crystal  symmetry  method  size of the largest magnetic moment inside any copper atomic sphere [μ_B]
Br$_2$Cu$_2$O$_6$Sr$_2$Te  #14  hybrid DFT (HSE06)  0.73